{"compound": "dissociation of gaseous WO2Cl⁺ into WOCl and O⁺", "method": "ωB97M-V//ωB97X-D3(BJ)", "remark": "not checked against measurements", "E_diss at 0 K [eV]": 11.19}
{"compound": "a-Mo30Si45O25", "system": "quenched from the melt", "method": "r²SCAN on PBEsol geometries", "remark": "its elements have begun to separate, so it may depend on the cell's size; a learned potential made the glass", "density of states at the Fermi level [states/(eV atom)]": 0.31}
{"compound": "a free-standing (-201) film of 6 cation layers cut from β (C2/m) Ga2O3", "system": "indexed on a 12.2 × 3.0 × 5.8 Å cell, bare", "method": "r²SCAN+rVV10", "remark": "this method missed its lab check", "relative change in interlayer spacing from the bulk value for cation layers 1 and 2 (layer 1 at the surface, mean of the two faces) [%]": -26.4, "relative change in interlayer spacing from the bulk value for cation layers 2 and 3 (layer 1 at the surface, mean of the two faces) [%]": 5.5, "relative change in interlayer spacing from the bulk value for cation layers 3 and 4 (layer 1 at the surface, mean of the two faces) [%]": 0.8}
{"compound": "gas-phase ion-pair dissociation e⁻ + GeFCl2 → GeFCl⁺ + Cl⁻ + e⁻", "method": "PBE0-D3(BJ)//ωB97X-D3(BJ)", "remark": "not checked against measurements", "thermochemical threshold at 0 K [eV]": 9.01}
{"compound": "substitutional germanium (Ge_In) with additional hydrogen near the a-HfO2/a-In3GaZn2O8 heterointerface", "system": "depth in a-In3GaZn2O8 = 3.3 Å, relative to interface 1", "method": "HISS", "remark": "one site in one model; not checked against measurements", "E_b(H) at constant q = +1 (vs. free H atom, E_b > 0 means bound) [eV]": 1.54, "E_b(H) at E_F = E_C of a-In3GaZn2O8 (vs. free H atom, E_b > 0 means bound) [eV]": 2.55}
{"compound": "ligand redistribution HfCl4(g) + SiH(CH3)3(g) → HfHCl3(g) + SiCl(CH3)3(g)", "method": "transition-state theory with Eckart tunneling on PBE0-D3(BJ)//ωB97X-D3(BJ)", "remark": "not checked against measurements", "log₁₀ of the rate coefficient in cm³ molecule⁻¹ s⁻¹ at 100 °C in the high-pressure limit": -26.9, "log₁₀ of the rate coefficient in cm³ molecule⁻¹ s⁻¹ at 200 °C in the high-pressure limit": -24.3, "log₁₀ of the rate coefficient in cm³ molecule⁻¹ s⁻¹ at 300 °C in the high-pressure limit": -22.6, "log₁₀ of the rate coefficient in cm³ molecule⁻¹ s⁻¹ at 400 °C in the high-pressure limit": -21.4}
{"compound": "gas-phase dissociative electron attachment e⁻ + iPr-amd → (CH3)2CHNC(CH3)NC(CH3)2 + H⁻", "system": "parent molecule: the neutral radical of the N,N'-diisopropylacetamidinato ligand", "method": "r²SCAN-D4//ωB97X-D3(BJ)", "remark": "not checked against measurements", "thermochemical threshold at 0 K [eV]": 0.78}
{"compound": "rutile TiO2 supercell (12 formula units) containing 1 oxygen vacancy and 2 Gd substituting for Ti", "system": "most stable of the configurations tested, unstressed P1 structure, axes as in ideal rutile with a ≤ b", "method": "LDA", "remark": "not checked against measurements; the rutile cell is partly reconstructed; the rutile cell can't hold a distortion that may lower it; undoped rutile TiO2 comes out much too soft; includes local shifts around the defects", "average polar displacement of Ti along a [angstrom]": 0.029, "average polar displacement of Ti along b [angstrom]": 0.053, "avg. Ti polar shift ∥ c [angstrom]": 0.040}
{"compound": "one Kr atom on free-standing monolayer h-BN with a ten-atom hole (two fused rings) whose 8 rim atoms each carry one H", "system": "the relaxed defect's two sides differ, and one is called the upper, in its physisorption well on the way out below", "method": "r²SCAN+rVV10", "height above the sheet's mid-plane [Å]": -2.23, "off-center distance from the middle of the defect, parallel to the surface [angstrom]": 0.28, "Bader effective charge of Kr [e]": 0.00, "d_min(guest Kr–sheet H) [angstrom]": 3.08, "d_min(guest Kr–sheet B) [angstrom]": 3.92, "maximal single-atom displacement in the host sheet [angstrom]": 0.52}
{"compound": "Si(100)-(2×1) with coadsorbed NH2 and H (one pair per dimer, all NH2 along one edge of the dimer row)", "system": "loss peak (mostly the scissor of NH2 bonded to Si) in the infrared difference spectrum (after less before, reacting groups only, field normal to the surface, 20 cm-1 line width) of the step N-H* + MoO2Cl2 → N-MoO2Cl* + HCl, in-plane cell area of 1.2 nm²", "method": "r²SCAN+rVV10", "remark": "the product may have lower forms", "ω_harm [cm⁻¹]": 1569}
{"compound": "Ge", "system": "Cd_Ge, at the measured lattice, charge -2, atom: Ge with 3 Ge at 2.42 to 2.43 Å and 1 Cd at 2.51 Å, 2.5 Å from the defect", "method": "HSE06 ΔSCF on r²SCAN geometries", "remark": "such values missed their lab check; one k-point can split like atoms by about 0.3 eV", "Ge 2p core-electron binding energy shift (ΔCEBE) relative to the pristine lattice [eV]": -1.04}
{"compound": "bulk AgCl", "space_group": "Fm-3m", "system": "etch reaction AgCl(s) + HNMe2(g) → Ag(NMe2)(g) + HCl(g)", "method": "RPBE//r²SCAN+rVV10", "remark": "only r2SCAN+rVV10 has a lab check's verdict", "total reaction energy per atom removed [eV]": 2.60}
{"compound": "zinc-blende SiGe", "system": "N_Si, an ordered alloy, charge 0, spin 1/2, about Td symmetry, nucleus: Ge with 4 Si at 2.40 to 2.41 Å, 7.05 Å from the atom with the most spin, mean of 12 alike", "method": "HSE06", "remark": "rough, as it's sensitive to the k-mesh; the isotropic part lacks core polarization", "a_iso(⁷³Ge) [MHz]": -4.19, "uniaxial part (A∥ − A_iso)/2 of the Ge-73 hyperfine tensor [MHz]": -0.03}
{"compound": "an isolated pair of neutral Xe and Os atoms", "system": "lowest electronic state found, classical scattering by the repulsive part of the potential, by centre-of-mass energy", "method": "scalar-relativistic ωB97M-V", "remark": "not checked against measurements", "momentum transfer cross-section σ_mt at a collision energy of 100 eV [Å²]": 5.85, "momentum transfer cross-section σ_mt at a collision energy of 300 eV [Å²]": 3.83, "momentum transfer cross-section σ_mt at a collision energy of 1000 eV [Å²]": 2.21, "momentum transfer cross-section σ_mt at a collision energy of 3000 eV [Å²]": 1.24}
{"compound": "bixbyite Dy2O3", "system": "Si_i, growth conditions chosen to minimise the dopant's formation energy, Si chemical potential 0 eV referenced to the element", "method": "r²SCAN with HSE06 band edges", "remark": "a lower state may be missing; an unsure finite-size correction; the guest's 4f shell is frozen; not checked against measurements", "E_f(q = +4, E_F = E_VBM) [eV]": -10.48, "formation energy with the Fermi level at midgap [eV]": 0.42}
{"compound": "amorphous InGaZnO4", "system": "O atom (bonded to 1 In and 2 Ga; 2.99 Å from the defect) at an O vacancy holding one H (charge -1; as H on metal; the missing O was bonded to 2 Ga and 1 Zn; nearest metals Ga at 1.9 Å, Zn at 2.5 Å, Ga at 2.9 Å, Ga at 3.1 Å and In at 3.6 Å)", "method": "r2SCAN", "remark": "such values missed their lab check; a learned potential made the glass; metals trap two of the electrons, and in HSE06 such forms are almost never as stable as charge +1; includes a lasting rearrangement of the glass", "electric quadrupole coupling constant C_Q of the O-17 nucleus [MHz]": 3.79, "EFG asymmetry parameter η": 0.14}
{"compound": "decomposition of adsorbed CCHCHCC to adsorbed CHCC and adsorbed CHC on Al/Co-terminated CoAl(110)", "method": "r²SCAN+rVV10//rev-vdW-DF2", "remark": "not checked against measurements; the slab's lower magnetic state isn't used", "surface reaction energy ΔE, each adsorbate in its own cell [eV]": 0.87}
{"compound": "SiC", "space_group": "F-43m", "system": "Shockley partial of 90° character, Burgers vector 1/6⟨112⟩, line along ⟨110⟩, glide plane (111), core structure: glide set, with the double-period reconstruction, dipole array with cores 15 Å apart", "method": "r2SCAN", "remark": "the same calculation in HSE06 missed its lab check", "energy of the highest occupied state above the bulk valence band maximum, taken over both cores, for a bulk band gap of 1.72 eV [eV]": 0.52, "lowest unoccupied level relative to the bulk VBM (over both cores, bulk band gap 1.72 eV) [eV]": 1.78}
{"compound": "amorphous Ga-Zn oxide (Ga:Zn = 1:2)", "system": "Zn atom (bonded to 4 O at 1.93 to 2.11 Å), defect-free, quenched sample 2", "method": "r2SCAN", "remark": "such values missed their lab check; a learned potential made the glass", "⁶⁷Zn quadrupolar coupling constant C_Q [MHz]": 21.7, "EFG asymmetry parameter η": 0.38}
{"compound": "amorphous In-Ga-Zn oxide (In:Ga:Zn = 2:1:2)", "system": "O atom (of those within 4 Å) whose 1s level changes most at an O vacancy (charge +2)", "method": "r²SCAN ΔSCF", "remark": "not checked against measurements; a learned potential made the glass; without the cell's charged background, about 0.2 eV higher per unit of positive charge; some sites include a lasting rearrangement of the glass", "O 1s BE shift vs. the defect-free film's O mean (average of 16 sites) [eV]": 0.25, "O 1s chemical shift with respect to the average O 1s binding energy in the defect-free film, lowest of 16 sites [eV]": -0.72, "O 1s BE shift vs. the defect-free film's O mean (highest of 16 sites) [eV]": 0.86}
{"compound": "alpha-quartz SiO2", "space_group": "P3221", "system": "Re on Si's site, in its lowest form at each charge", "method": "HSE06", "remark": "the supercell may bias an open shell's anisotropy; not checked against measurements", "lowest eigenvalue of the elastic dipole tensor in charge state +1, with the Fermi level at the VBM (positive for lattice expansion) [eV]": -0.9, "intermediate principal value of the elastic dipole tensor (positive = expansive) for charge state +1, Fermi level at the VBM [eV]": 1.6, "highest principal component of the elastic dipole tensor, P_max (charge state +1, Fermi level at the valence band maximum, positive for expansion of the host) [eV]": 3.3}
{"compound": "abstraction Ta(CH3)3Cl2(g) + SiH3(g) → Ta(CH3)3Cl(g) + SiH3Cl(g)", "method": "ωB97M-V//ωB97X-D3(BJ)", "transmission coefficient κ (Eckart tunneling, highest TS, 100 °C)": 1, "transmission coefficient κ (Eckart tunneling, highest TS, 200 °C)": 1, "transmission coefficient κ (Eckart tunneling, highest TS, 300 °C)": 1, "transmission coefficient κ (Eckart tunneling, highest TS, 400 °C)": 1}
{"compound": "SiH3CH3 adsorbed on Si-terminated CoSi2(111)", "method": "rev-vdW-DF2", "remark": "this method missed its lab check on binding energies", "adsorption Gibbs free energy ΔG_ads(T, p) at T = 200 °C and p = 10 Pa, harmonic approximation [eV]": 0.77, "adsorption Gibbs free energy ΔG_ads(T, p) at T = 300 °C and p = 10 Pa, harmonic approximation [eV]": 0.97, "adsorption Gibbs free energy ΔG_ads(T, p) at T = 400 °C and p = 10 Pa, harmonic approximation [eV]": 1.17}
{"compound": "pristine Ru(0001)", "system": "reaction [C6H5N]H* + Ta(NMe2)5 → [C6H5N]Ta(NMe2)4* + HNMe2 (Ta(NMe2)5 = pentakis(dimethylamido)tantalum) at a full inhibitor layer of aniline (bound by aniline → C6H6N* + ½ H2; 1.9 per nm²), less one molecule per cell,, A = 1.57 nm² per cell", "method": "r²SCAN+rVV10", "remark": "not checked against measurements", "transition-state energy relative to the separated reactants [eV]": -0.17, "activation energy E_a referenced to the adsorbed state [eV]": 1.22, "ΔE, separated reactants → adsorbed products [eV]": -0.97, "ΔE_rxn (separated reactants → separated products) [eV]": -1.11}
{"compound": "gaseous AlCl2(OSiH3)⁺", "system": "doublet, cation of: dichloro(siloxo)aluminium", "method": "ωB97X-D3(BJ)", "central atom–ligand distance d(Al–Cl) [angstrom]": 2.035, "Al–O distance [angstrom]": 1.770, "chlorine–aluminum–chlorine angle [°]": 135, "smallest Cl–Al–O valence angle [°]": 112, "largest chlorine–aluminum–oxygen bond angle [°]": 113}
{"compound": "amorphous In-Ga-Zn oxide (In:Ga:Zn = 1:1:4)", "system": "O atom (bonded to 1 Ga and 2 Zn at 1.83 to 1.98 Å), defect-free, quenched sample 2", "method": "LAK on r²SCAN geometries", "remark": "such values missed their lab check; a learned potential made the glass", "electric quadrupole coupling constant C_Q of the O-17 nucleus [MHz]": -2.56}
{"compound": "amorphous In-Ga-Zn oxide (In:Ga:Zn = 5:1:6)", "system": "In atom (bonded to 5 O; to 6 O without the defect; 2.67 Å from the defect) at an O vacancy (charge +2; the missing O was bonded to 2 In and 2 Zn; nearest metals In at 2.5 Å, Zn at 2.6 Å, Zn at 2.6 Å, Zn at 2.6 Å and In at 2.7 Å)", "method": "HSE06 on r²SCAN geometries", "remark": "such values missed their lab check, which had only other elements; a learned potential made the glass", "¹¹⁵In NMR quadrupolar coupling parameter C_Q [MHz]": 303}
{"compound": "isolated system of one neutral boron atom and one neutral rhenium atom", "system": "zero of energy at infinitely separated atoms, lowest electronic state obtained", "method": "scalar-relativistic CCSD(T)", "remark": "not checked against measurements; lacks spin-orbit coupling, which matters here", "interatomic potential at 1.3 Å [eV]": 6.148, "interatomic potential at 1.4 Å [eV]": 2.086, "interatomic potential at 1.5 Å [eV]": -0.349, "interatomic potential at 1.6 Å [eV]": -1.704}
{"compound": "beta-Si3N4", "system": "P_Si, total magnetization (μB): 0 for q = -1, 1 for q = -2", "method": "HISS", "remark": "it has rearranged away from the named sites; one charge is never the lowest (negative U); such values missed their lab check", "E(q = -1, R_eq of q = -2) − E(q = -1, R_eq of q = -1) [eV]": 2.36, "mean number of phonons emitted (Huang–Rhys factor) on relaxing in charge state -1 from the charge -2 geometry": 31, "1D effective phonon energy ħΩ, charge -1, -1/-2 CCD [meV]": 72, "1D effective phonon energy ħΩ, charge -2, -1/-2 CCD [meV]": 38, "emission linewidth at 0 K for hole capture by the -2 charge state [eV]": 0.67}
{"compound": "amorphous La2O3/HfO2 bilayer with both layers amorphous", "system": "interface ID: 2", "method": "TASK", "remark": "one small model of the interface; the same calculation in HSE06 missed its lab check", "hole barrier from the VBM of amorphous La2O3 to the VBM of amorphous HfO2 (valence band offset) [eV]": 0.74, "CBO, CBM of a-HfO2 minus CBM of a-La2O3 [eV]": -0.28}
{"compound": "fluorinated anatase TiO2(001), with 4.7 terminal F per nm²", "system": "etch step *TiF + *O + HF(g) + H2O(g) → *TiF-F + *O-H + H2O(g) (HF splitting its H-F bond over TiF and O, with H2O as the proton's relay), surface area of 1.28 nm² per cell", "method": "HSE06-D3(BJ)//r²SCAN+rVV10", "remark": "not checked against measurements; a barrierless path may exist; a higher saddle may lie on the way; the saddle covers only a later part of the step", "activation energy from the initial state [eV]": 0.06, "transition-state energy relative to the separated reactants [eV]": -1.05, "overall activation barrier including product desorption (maximum energy increase from any state to a subsequent one) [eV]": 0.70}
{"compound": "dissociation of adsorbed N(CH3)2 into CH3NCH2* and H* on Al-terminated Al3Ti(110)", "method": "RPBE//rev-vdW-DF2", "E_a from the adsorbed reactant [eV]": 1.48}